Simulation summary

formula  theory  remark  result
MoCl3 + CH3Cl abstraction channel of the gas-phase MoCl4 + CH3 reaction  CCSD(T)//ωB97X-D3(BJ)  the same calculation in ωB97M-V missed its lab check on activation energies; its basis overbinds saddles with such heavy atoms, so the barrier is probably too low  activation enthalpy ΔH‡ at 298 K (quartet pathway, relative to isolated reactants) 40.4 kJ mol⁻¹
gas-phase reaction SiH2Br2 + HF → SiH2FBr + HBr  ωB97M(2)//PBE0-D3(BJ)  not checked against measurements; the barrier from the reactants' complex may be much higher  enthalpy of activation, ΔH‡, at T = 298 K for a single step, with separated reactants as the zero of enthalpy 102.9 kJ mol⁻¹